Simulation summary

crystal & symmetry & functional & σ_abs/V for a small spherical nanoparticle in water at λ = 400–700 nm [μm²/μm³] & σ_abs/V for a small spherical nanoparticle in water at λ = 700–1350 nm [μm²/μm³] \\
\hline
HfNbIn2 & P4/mmm & DFT-r2SCAN & 15 & 6.9 \\